ωB97M-V//ωB97X-D3(BJ) predicts that the gas-phase dissociation CF3C≡CH → CF3CC + H (parent molecule: 3,3,3-trifluoropropyne) (remark: not checked against measurements) has a bond dissociation energy at 0 K of 5.89 eV.
r2SCAN-D4//ωB97X-D3(BJ) gives the dissociation of CH3CHF into C2H3F and H in the gas phase (parent molecule: 1-fluoroethyl radical) (remark: not checked against measurements) a bond dissociation energy at 0 K of 1.73 eV.
PBE0-D3(BJ)//ωB97X-D3(BJ) predicts that the gas-phase dissociation InMe2(CH2tBu) → InMe(CH2tBu) + CH3 (remark: not checked against measurements) has a bond dissociation energy at 0 K of 2.60 eV.
B2GP-PLYP-D3(BJ)//ωB97X-D3(BJ) gives the gas-phase dissociation Ru(CO)(PMe3) → Ru(CO) + PMe3 (remark: not checked against measurements; a ground state's spin is unsure) a bond dissociation energy at 0 K of 2.26 eV.